Computed values

## tetragonal Pd3Y2Mg (P4/mmm, No. 123)
r²SCAN results
stiffness matrix element C33: 154.4 GPa
stiffness matrix element C44: 34.84 GPa
ν (Hill average): 0.334
polycrystalline longitudinal elastic wave velocity vl: 4.430 km/s
polycrystalline transverse sound velocity: 2.210 km/s
Debye temperature (elastic): 273.6 K